DFT results

When LiSi3As3 in #55 (temperature: 300) is calculated with Boltzmann equation in r²SCAN+rVV10, the lattice thermal conductivity (κ_xx + κ_yy + κ_zz)/3 at 300 K (r2SCAN, BTE) is 8.90 W/m·K, the lowest directional κ_L at 300 K (r2SCAN+vdW) is 1.65 W/m·K, the ratio of the largest to the smallest principal lattice thermal conductivity at 300 K in r2SCAN with van der Waals interactions is 12.4, the r2SCAN+vdW average phonon linewidth-to-frequency ratio at 300 K is 1.8 % and the fraction of the phonon thermal conductivity carried by interband tunneling at 300 K (r2SCAN BTE) is 1.66 %.
We ran r2SCAN on Mg2Cu3Zn in R-3m (spin-orbit: if heavy) and found that its minimum over directions of the phonon-limited resistivity ρ at 300 K (r2SCAN, with SOC correction if any) is 4.15 μΩ cm, its resistivity anisotropy ρ_max/ρ_min (r2SCAN, with any spin-orbit correction) is 1.30, its phonon contribution to the resistivity at 77 K from Ziman's formula with the r2SCAN functional and any spin-orbit coupling (SOC) correction is 0.72 μΩ cm, its d ln ρ_e-ph/dT at T = 300 K (r2SCAN, SOC-corrected where applicable) is 0.366 % per K, its Drude relaxation time at 300 K (r2SCAN, with any spin-orbit correction) is 17.2 fs and its Drude plasma frequency from r2SCAN, SOC-corrected where applicable is 7.62 eV.